First-principles data

| Compound | System | Method | Remark | Bader charge of W (ground state) [e] | Bader charge of W (with the core hole, counting its charge) [e] |
|---|---|---|---|---|---|
| pristine tungsten (110) substrate | surface W atom (bonded to 2 H and 10 W; level with the adsorbate-free surface's top heavy atom) beside the adsorbed product of the step H2 → H* + H* (H2 dissociates at a bond to H), coverage 0.88 per nm² | r²SCAN on r²SCAN+rVV10 geometries | the product may have lower forms | 0.30 | -0.28 |